Task: estimate the r²SCAN+rVV10 result for wurtzite-structure Al0.75Sc0.25N with 6.25% cation-site occupancy by zirconium and 2.08% charge-compensating metal-site vacancies ((0001) film, in-plane biaxial strain 0%, a single quasi-random Al32Sc12Zr3N48 configuration) (remark: the same calculation in HSE06 missed its lab check).
Answer: computed electronic band gap (counting any defect levels) 2.8 eV

Q: What does HSE06 on r²SCAN+rVV10 geometries give for polar orthorhombic (Pca21) Hf0.5Zr0.5O2 with B on 12.5% of the cation sites and compensating vacancies on 3.12% of the O sites (stress-free, one quasi-random Hf14Zr14B4O62 cell, lowest unconstrained path found for polarization reversal in 32 formula units)?
A: The computed electronic band gap (at the transition state) is 5.4 eV.